First-principles data

BaAuIn5 (P4/mmm) by r²SCAN -> spectral reflectance R(λ) at 450 nm 68 %, spectral reflectance R(λ) at 550 nm 69 %, spectral reflectance R(λ) at 633 nm 74 %, spectral reflectance R(λ) at 650 nm 75 %
Zr₃Fe₈Cu (R3m) by r²SCAN -> nearest-neighbour spacing d(Fe–Fe) 2.45 Å, closest Zr–Fe contact distance 2.80 Å, closest Fe–Cu contact distance 2.84 Å
CaYPt₂Ga₂ (P3̄m1) by r²SCAN -> Re εr at 633 nm wavelength -9.1, imaginary part of the dielectric constant at a wavelength of 633 nm 9.1
BaCl2 (P-62m) by r2SCAN+rVV10 shifted to the HSE06 gap -> n(0) 1.78, electronic part of the relative permittivity (εel) 3.17, refractive index n (λ = 589 nm) 1.81, birefringence in the long-wavelength limit 0.016, birefringence at 589 nm 0.017, Abbe value 46; vs observed: BaCl2 (α, Pnma): refractive index = 1.73 (at 589 nm)
Hg₃UTe₂Br₆ (C2/m) by r2SCAN+U -> U atomic magnetic moment μ(U) 1.94 Bohr magnetons
Fe4CoPt3 (I4/mmm) by r2SCAN with spin–orbit coupling -> magnetocrystalline anisotropy coefficient 6.92 MJ/m³, E_MCA 0.92 meV per magnetic atom, μ₀H_K 10 T, dimensionless magnetic hardness (κ) 1.75, upper limit of the energy product 567 kJ/m³, magnetic polarization J (spin only) 1.69 T
C₂₂H₁₀Cl₄N₂ (P1̄) by r2SCAN+rVV10 -> C 2p electron count per atom (filled states) 2.7, DOS-weighted average of E − E_VBM over occupied C 2p states -5.49 eV, H 1s electron count per atom (filled states) 0.7, DOS-weighted average of E − E_VBM over occupied H 1s states -6.17 eV, N 2p electron count per atom (filled states) 3.4, DOS-weighted average of E − E_VBM over occupied N 2p states -4.24 eV
Ni₂Mn₃O₈ (Pmn2₁) by r2SCAN+U -> conduction-band effective mass 1.60 m0